Computed values

| Formula | Space group | Method | Result |
|---|---|---|---|
| TaPt | P4/mmm | r²SCAN | elastic stiffness coefficient c13 184.0 GPa; elastic stiffness coefficient c33 460.7 GPa; elastic stiffness coefficient c44 160.0 GPa; Poisson's ratio (Voigt–Reuss–Hill average) 0.297; aggregate compressional wave velocity V_P 4.745 km/s; transverse acoustic velocity v_T in polycrystalline form 2.549 km/s |
| hexagonal FrLuTe₂ | P6₃/mmc | HISS | elastic stiffness coefficient c13 18.52 GPa; elastic stiffness coefficient c33 60.72 GPa; elastic stiffness coefficient c44 18.91 GPa; Poisson's ratio (Voigt–Reuss–Hill average) 0.252; aggregate compressional wave velocity V_P 2.808 km/s; transverse acoustic velocity v_T in polycrystalline form 1.617 km/s |
| rhombohedral FrCoF₆ | R3̄ | PBEsol | elastic stiffness coefficient c13 4.25 GPa; elastic stiffness coefficient c33 30.47 GPa; elastic stiffness coefficient c44 2.18 GPa; largest local magnetic moment (spin contribution) 1.320 μ_B; Poisson's ratio (Voigt–Reuss–Hill average) 0.300; aggregate compressional wave velocity V_P 1.830 km/s |
| Bi6WO12 | R-3 | PBEsol | elastic stiffness coefficient c13 56.18 GPa; elastic stiffness coefficient c33 209.8 GPa; elastic stiffness coefficient c44 29.53 GPa; Poisson's ratio (Voigt–Reuss–Hill average) 0.340; aggregate compressional wave velocity V_P 3.757 km/s; transverse acoustic velocity v_T in polycrystalline form 1.850 km/s |